Simulation summary

1. the reaction Co(CH2CHCH2)(CO)2* → Co(CH2CHCH2)(CO)* + CO* on Si-terminated CoSi2(111): harmonic transition-state theory on RPBE//rev-vdW-DF2 (remark: no saddle, as the path falls straight to the products) log10 of the rate constant of the forward reaction in s⁻¹ at 200 °C 10.3, log10 of the rate constant of the forward reaction in s⁻¹ at 300 °C 10.8, log10 of the rate constant of the forward reaction in s⁻¹ at 400 °C 11.1, lg(k_rev/s⁻¹) at 300 °C, site-normalised, unit coverages 0.2
2. the reaction RuF5* + Zn* → RuF4* + ZnF* on Ru(0001): harmonic transition-state theory on rev-vdW-DF2 (remark: this method missed its lab check on barriers; the saddle is only one stage's, and another may be higher; DFT didn't follow the whole path) log10 k_fwd (s⁻¹ per site, unit coverages) at 200 °C 11.8, log10 k_fwd (s⁻¹ per site, unit coverages) at 300 °C 12.0, log10 k_fwd (s⁻¹ per site, unit coverages) at 400 °C 12.1, lg(k_rev/s⁻¹) at 300 °C, site-normalised, unit coverages 6.2
3. *HCOO → *HCO + *O over Mo(110): harmonic transition-state theory on rev-vdW-DF2 (remark: this method missed its lab check on barriers) log10 of the rate constant of the forward reaction in s⁻¹ at 200 °C 11.0, log10 of the rate constant of the forward reaction in s⁻¹ at 300 °C 11.4, log10 of the rate constant of the forward reaction in s⁻¹ at 400 °C 11.7, lg(k_rev/s⁻¹) at 300 °C, site-normalised, unit coverages -2.3
4. direct dissociation of SiC* to adsorbed C and adsorbed Si over Rh(211): harmonic transition-state theory on RPBE//rev-vdW-DF2 log10 of the rate constant of the forward reaction in s⁻¹ at 200 °C 8.2, log10 of the rate constant of the forward reaction in s⁻¹ at 300 °C 9.1, log10 of the rate constant of the forward reaction in s⁻¹ at 400 °C 9.7, lg(k_rev/s⁻¹) at 300 °C, site-normalised, unit coverages 0.7
5. SiHCl₂* → SiCl₂* + H* on Si-terminated TiSi(210) (b < c < a): harmonic transition-state theory on rev-vdW-DF2 (remark: this method missed its lab check on barriers) log10 of the rate constant of the forward reaction in s⁻¹ at 200 °C 8.5, log10 of the rate constant of the forward reaction in s⁻¹ at 300 °C 9.4, log10 of the rate constant of the forward reaction in s⁻¹ at 400 °C 10.0, lg(k_rev/s⁻¹) at 300 °C, site-normalised, unit coverages 10.1
6. cleavage of nitrogen from surface-bound CH₃N, with CH₃ and N both staying adsorbed, on tetragonal MoSi₂(112) terminated by silicon: harmonic transition-state theory on RPBE//rev-vdW-DF2 log10 of the rate constant of the forward reaction in s⁻¹ at 200 °C -5.2, log10 of the rate constant of the forward reaction in s⁻¹ at 300 °C -1.8, log10 of the rate constant of the forward reaction in s⁻¹ at 400 °C 0.6
7. surface reaction cyclo[CH(O)CHCHCHCHCHCHCH](ads) → cyclo[CHCHCHCHCHCHCHCH](ads) + O(ads) on Cu(111): harmonic transition-state theory on RPBE//rev-vdW-DF2 log10 of the rate constant of the forward reaction in s⁻¹ at 200 °C 12.1, log10 of the rate constant of the forward reaction in s⁻¹ at 300 °C 12.4, log10 of the rate constant of the forward reaction in s⁻¹ at 400 °C 12.5, lg(k_rev/s⁻¹) at 300 °C, site-normalised, unit coverages 6.6
8. CH₃C(CH₂)CH₃* dissociation to CH₃C(CH₂)CH₂* and H* on the Mo/N termination of β-Mo₂N(001): harmonic transition-state theory on RPBE//rev-vdW-DF2 log10 of the rate constant of the forward reaction in s⁻¹ at 200 °C 8.1, log10 of the rate constant of the forward reaction in s⁻¹ at 300 °C 8.8, log10 of the rate constant of the forward reaction in s⁻¹ at 400 °C 9.4, lg(k_rev/s⁻¹) at 300 °C, site-normalised, unit coverages 5.4, log10 γ at 300 °C, γ = reaction probability per gas-surface collision -7.8